Calculations on the aqueous cleavage of the Si-O bond of Si(CH3)3-OH (a cluster model of a low-k organosilicate) by HF with H3O⁺ (3 further explicit waters, etchant at 1 mol/L, its parts already together, direct path with no adduct) with B3LYP-D4/C-PCM (remark: this method missed its lab check) yield a Gibbs energy rise at 25 °C (between the two points that set ωB97M-V's barrier) of 66.3 kJ/mol. With B3LYP-D4/C-PCM, we obtain for the aqueous cleavage of the Al-N bond of [Al(OH)3-NH2]⁻ (a cluster model of AlN in an alkali) by water (3 further explicit waters, in pure water, hydrolysis) (remark: this method missed its lab check; the metal has fewer neighbors than in many solids, so may react far more easily than its film; the metal may hold too few waters; ωB97M-V's barriers on metals are below measured ones) a Gibbs energy rise at 25 °C (between the two points that set ωB97M-V's barrier) of 3.3 kJ/mol. Calculations on the aqueous cleavage of the Ta-N bond of TaO(OH)2-NHTaO(OH)2 (a cluster model of the oxidised surface of a nitride of Ta) by H2O2 (keeping its O-O bond) (3 further explicit waters, etchant at 1 mol/L, a path on which the metal first binds the new group) with B3LYP-D4/C-PCM (remark: this method missed its lab check; rough, as its top isn't a saddle; the metal has fewer neighbors than in many solids, so may react far more easily than its film; the metal may hold too few waters; ωB97M-V's barriers on metals are below measured ones; forms with a further bridge, which can be much lower, were left out) yield a Gibbs energy rise at 25 °C (between the two points that set ωB97M-V's barrier) of 23.6 kJ/mol. With B3LYP-D4/C-PCM, we obtain for aqueous Ga-N scission with H3PO4 as the etching species (Ga(OH)2(H2O)-NH2 cluster for GaN) (3 further explicit waters, etchant at 1 mol/L, a path on which the metal first binds the new group) (remark: this method missed its lab check; the metal has fewer neighbors than in many solids, so may react far more easily than its film; the metal may hold too few waters; ωB97M-V's barriers on metals are below measured ones) a Gibbs energy rise at 25 °C (between the two points that set ωB97M-V's barrier) of 54.1 kJ/mol. With B3LYP-D4/C-PCM, we obtain for the aqueous cleavage of the Sc-O bond of Sc(OH)F(H2O)-OSc(OH)2(H2O) (a cluster model of Sc2O3) by OH⁻ (3 further explicit waters, etchant at 1 mol/L, hydrolysis) (remark: this method missed its lab check; the metal has fewer neighbors than in many solids, so may react far more easily than its film; the metal may hold too few waters; ωB97M-V's barriers on metals are below measured ones; forms with a further bridge, which can be much lower, were left out) a Gibbs energy rise at 25 °C (between the two points that set ωB97M-V's barrier) of 39.2 kJ/mol. With B3LYP-D4/C-PCM, we obtain for the Si-N cleavage reaction in silicon nitride wet etching by aqueous HF2⁻ (model cluster Si(NH2)3-NHSiH3) (3 further explicit waters, etchant at 1 mol/L, associative path) (remark: this method missed its lab check; probably overstates the barrier, as another protonated group would leave first; ωB97M-V's Si-N barriers are far below those from measured etch rates) a Gibbs energy rise at 25 °C (between the two points that set ωB97M-V's barrier) of 57.6 kJ/mol. With B3LYP-D4/C-PCM, we obtain for the aqueous oxidation of the Si-Si bond of Si(OSiH3)(SiH3)(OH)-SiH3 (a cluster model of silicon with oxygen) by peracetic acid (3 further explicit waters, etchant at 1 mol/L, multistep oxidation) (remark: this method missed its lab check) a Gibbs energy rise at 25 °C (between the two points that set ωB97M-V's barrier) of 71.9 kJ/mol. Calculations on the reaction in which HOCl oxidizes the Si-Si bond of the silicon model cluster SiH2(SiH3)-SiH3 in water (3 further explicit waters, etchant at 1 mol/L, one-step oxidation) with B3LYP-D4/C-PCM (remark: this method missed its lab check) yield a Gibbs energy rise at 25 °C (between the two points that set ωB97M-V's barrier) of 99.8 kJ/mol. Calculations on the aqueous cleavage of the Ge-O bond of Ge(OH)3-OGeH3 (a cluster model of GeO2) by HF (3 further explicit waters, etchant at 1 mol/L, associative path) with B3LYP-D4/C-PCM (remark: this method missed its lab check) yield a Gibbs energy rise at 25 °C (between the two points that set ωB97M-V's barrier) of 42.8 kJ/mol. With B3LYP-D4/C-PCM, we obtain for Ge–H bond scission in GeH3-H by F⁻(aq) (3 further explicit waters, etchant at 1 mol/L, direct path with no adduct) (remark: this method missed its lab check; ωB97M-V's barriers for Ge and SiGe are far above those from measured etch rates) a Gibbs energy rise at 25 °C (between the two points that set ωB97M-V's barrier) of 169.4 kJ/mol. Calculations on the aqueous cleavage of the Y-O bond of Y(OH)2(H2O)-OSi(OH)3 (a cluster model of a silicate of Y) by acid hydrolysis with H3O⁺ (3 further explicit waters, etchant at 1 mol/L, hydrolysis) with B3LYP-D4/C-PCM (remark: this method missed its lab check; the metal has fewer neighbors than in many solids, so may react far more easily than its film; the metal may hold too few waters; ωB97M-V's barriers on metals are below measured ones; forms with a further bridge, which can be much lower, were left out) yield a Gibbs energy rise at 25 °C (between the two points that set ωB97M-V's barrier) of 39.2 kJ/mol. With B3LYP-D4/C-PCM, we obtain for the aqueous cleavage of the Si-H bond of Si(OSiH3)3-H (a cluster model of silicon's native oxide) by OH⁻ with N(CH3)4⁺ (3 further explicit waters, etchant at 1 mol/L, its parts already together, associative path) (remark: this method missed its lab check) a Gibbs energy rise at 25 °C (between the two points that set ωB97M-V's barrier) of 51.1 kJ/mol.